First-principles data

Q: What does PBE give for Ti$_2$PbC MAX phase (+1.5% biaxial strain parallel to (0001), zero out-of-plane strain)?
A: The density of states N(E) averaged over approximately E$_F$ ± 0.2 eV is 0.564 states/eV per atom.